Calculated properties

crystal  system  functional  remark  energy of solution of rutile TiO2 with formation of monoclinic HfO2 [eV per Ti]  doping-induced change in vacuum-level offset (absolute value) [eV]
a free-standing (-111) film of 6 cation layers cut from monoclinic (P21/c) Hf0.5Zr0.5O2  Hf and Zr in alternate planes, bare, doped with 1 Ti for Hf per 44 Å² cell, dopants in the middle layers  LDA on r2SCAN+rVV10 geometries  not checked against measurements  0.347  0.10